Computed values

When MgS (magnesium monosulfide) (R3m, #160) is calculated with PET-OMat-S (machine-learned potential), the bulk modulus is 55 GPa. Experiment gives MgS (Fm-3m) a bulk modulus of 78.9 GPa. We ran PBEsol on CoPt$_{5}$ (P4/mmm, #123) and found that its bulk modulus is 276 GPa. When Mn$_{3}$Fe$_{2}$Pt (P3m1, #156) is calculated with PBEsol (remark: not the ground state; doubtful), the bulk modulus is 218 GPa. We ran PBEsol on ZrTaAg$_{8}$ (C2/m, #12) and found that its bulk modulus is 132 GPa. When ZrCo5 (P6/mmm) is calculated with EAM (force field), the bulk modulus is 184 GPa. We ran MACE-MPA-0 (machine-learned potential) on Sr$_{2}$Cu$_{2}$ZnO$_{2}$Se$_{2}$ (I4/mmm, #139) and found that its bulk modulus is 68 GPa. When CrFe$_{3}$ (P-6m2, #187) is calculated with MEAM (force field), the bulk modulus is 182 GPa. When ZrAgGa (P6$_{3}$/mmc, #194) is calculated with HSE06, the bulk modulus is 114 GPa.